Calculated properties

## β-Si3N4(0001) (NH2: 6.0 nm⁻², NH: 6.0 nm⁻²), etch step (*N)2(*NH)Zr(NH2) + HF(g) → (*N)2(*NH)ZrF + NH3(g) (HF replacing NH2; Zr in place of the reacting Si atom; the site also has a dative bond to *NH), computational cell spanning 1.50 nm² in the surface plane
transition-state theory on rev-vdW-DF2//r2SCAN+rVV10 results
remark: r2SCAN+rVV10 missed its lab check on barriers; a barrierless path may exist; a higher saddle may lie on the way; the products lie above the transition state; the saddle covers only a later part of the step; the saddle may be that of another motion
log10 of the first-order rate constant (s⁻¹) for crossing the barrier from the path's starting structure at 25 °C: 8.4
log10 of the first-order rate constant (s⁻¹) for crossing the barrier from the path's starting structure at 250 °C: 10.3
log10 of the first-order rate constant (s⁻¹) for crossing the barrier from the path's starting structure at 600 °C: 11.3